We ran r2SCAN on r2SCAN+rVV10 geometries on an I atom (bonded to H, and to Ru of the surface) of intact adsorbed HI on Ru(0001)-(2×2) with 0.25 ML of O in hcp sites (surface coverage 0.99 nm⁻²) (remark: at best metastable, as a reacted form is lower) and found that its initial-state Bader charge of I (no core hole) is 0.18 e, its atoms-in-molecules (AIM) charge on I with the core vacancy present and its charge counted is 0.36 e and its Bader electrons gained by the adsorbate upon core-hole creation (overestimates the charge transfer) is 0.71.
We ran r2SCAN on hexagonal Co in No. 194 (tensile loading in the [2-1-13] direction, uniaxial stress state) and found that its true tensile stress at 1% strain is 2.54 GPa, its true tensile stress at 2.5% strain is 6.08 GPa, its true tensile stress at 5% strain is 10.3 GPa, its true tensile stress at 6.2% strain is 11.7 GPa, its true tensile stress at 7% strain is 12.1 GPa and its true tensile stress at 7.5% strain is 11.8 GPa.
When the reaction Ir(MeCp)(cod)* + O* → Ir(cyclo[C(CH2)CHCHCHCH])(cod)* + OH* on Ir(111) precovered with 5.0 O per nm² (1.61 nm² cell, cod: 1,5-cyclooctadiene) is calculated with harmonic transition-state theory on optB88-vdW//rev-vdW-DF2 (remark: the same calculation in rev-vdW-DF2 missed its lab check on clean surfaces' barriers; may be too fast, as any rise to the separated fragments isn't counted), the log10 of the forward reaction rate per site in s⁻¹ at unit coverages and 200 °C is -1.5, the log10 of the forward reaction rate per site in s⁻¹ at unit coverages and 300 °C is 1.0 and the log10 of the forward reaction rate per site in s⁻¹ at unit coverages and 400 °C is 2.8.
We ran HSE06-D3(BJ) on the band of the Hf-Cl stretch of Cl bonded to Hf (2 modes per cell) at the reacting site after the step O-HfCl3* + H2O2 → O-HfCl2(OOH)* + HCl (earlier: HfCl4 binds at O-H and loses Cl as HCl) on hydroxylated α-cristobalite SiO2(101) (single silanols, 4.9 OH/nm²) (1.6 nm² surface cell) (remark: not checked against measurements; the product may have lower forms; less sure, as it couples to atoms that were held) and found that its infrared intensity I⊥ (per cell, field perpendicular to the surface plane) is 41 km/mol.